Simulation summary

KF·4H$_{2}$O [No. 14]; DFT-HSE06; computed band gap E$_{g}$: 7.26 eV
C46H26Cl6 [P-1]; DFT-HSE06; computed band gap E$_{g}$: 0.43 eV
Bi2NiF8 [C2/m]; DFT-HSE06; computed band gap E$_{g}$: 5.47 eV
Sr$_{2}$TcO$_{4}$ [No. 139]; GW (G₀W₀@r2SCAN); computed band gap E$_{g}$: 2.14 eV
Pb$_{6}$CdTeO$_{10}$ [No. 20]; DFT-HSE06; computed band gap E$_{g}$: 3.06 eV
Ba$_{2}$Ga$_{4}$AlGe$_{3}$ [No. 115]; DFT-r2SCAN; computed band gap E$_{g}$: 0.00 eV
TiRh$_{4}$ [No. 87]; DFT-r2SCAN; computed band gap E$_{g}$: 0.00 eV
MgCrF$_{5}$ [No. 14]; DFT-HSE06; computed band gap E$_{g}$: 4.90 eV